La2SbSe [#227] | AM05 (remark: doubtful: it includes the strain energy of another functional's geometry) | relative energy vs. R-3m ordering -0.358 meV atom⁻¹
lanthanum indium telluride (La2InTe) [#74] | r2SCAN (remark: doubtful: it includes the strain energy of another functional's geometry) | relative energy vs. R-3m ordering 6.463 meV atom⁻¹
Ba2PdS [P4/mmm] | LDA (remark: doubtful: it includes the strain energy of another functional's geometry) | relative energy vs. R-3m ordering -21.69 meV atom⁻¹
zirconium tantalum selenide (Zr3TaSe8) [#12] | rev-vdW-DF2 (remark: doubtful: it includes the strain energy of another functional's geometry) | relative energy vs. R-3m ordering -0.100 meV atom⁻¹
strontium scandium sulfide (SrScS2) [#123] | PET-OMat-S (machine-learned potential) | relative energy vs. R-3m ordering 150.5 meV atom⁻¹
intermetallic ThBi [#74] | HSE06 (remark: doubtful: it includes the strain energy of another functional's geometry) | relative energy vs. R-3m ordering -70.00 meV atom⁻¹
intermetallic Ba2Ir3Pt [#12] | BLYP (remark: doubtful: it includes the strain energy of another functional's geometry) | relative energy vs. R-3m ordering -2.540 meV atom⁻¹
Sb2AsTe [#12], P2/m ordering, 50% unlike pairs | PBEsol+SOC (remark: doubtful: it includes the strain energy of another functional's geometry) | relative energy vs. R-3m ordering 1.604 meV atom⁻¹